DFT results

* Ca2MoO4 (Pbca, orthorhombic), at 300 K: r²SCAN+U lattice thermal conductivity along the a axis within a single 100 nm grain 4.5 W/(m·K), b-axis lattice thermal conductivity of a single 100 nm grain 4.4 W/(m·K), c-axis κph within one 100 nm crystallite 3.8 W/(m·K)
* Mg2ZnSb2 (Ibam, orthorhombic): r2SCAN mean onsite force constant of the magnesium atoms 44 N/m, mean onsite force constant of the zinc atoms 65 N/m, mean onsite force constant of the antimony atoms 87 N/m
* tolbachite (CuCl2), at 300 K: r²SCAN+rVV10 wavenumber below which vibrational modes carry 50% of the heat current 60 1/cm, wavenumber below which vibrational modes carry 90% of the heat current 145 1/cm
* BaSb2S4 (P21/c, monoclinic): r²SCAN+rVV10 rms displacement u_rms of Ba along [100] at T = 298 K 0.114 Å, √⟨u_b²⟩ of Ba at 298 K 0.122 Å, 298 K rms displacement ⟨u_c²⟩^(1/2) of barium atoms 0.123 Å, rms displacement u_rms of Sb along [100] at T = 298 K 0.119 Å, √⟨u_b²⟩ of Sb at 298 K 0.116 Å, 298 K rms displacement ⟨u_c²⟩^(1/2) of antimony atoms 0.122 Å